DFT results

Crystal	Space group	Theory	Result
MnAlB	C2/m	PET-OMat-S (machine-learned potential)	wavenumber of the lowest-lying optical phonon at the Brillouin zone centre (negative if imaginary) 241.7 cm⁻¹
AgNi2VS4	P-42m	PBEsol+DMFT	long-time d-shell moment in the paramagnet (maximum over sites) 0.458 μB; largest unscreened (instantaneous) d-shell local moment 1.764 μB; quasiparticle mass enhancement 1.981
ZrTaBSn	P3m1	r²SCAN	average volume per atom 17.7 Å3/atom
Hf2MoIn	P4/mmm	GGA-PBEsol	average volume per atom 19.4 Å3/atom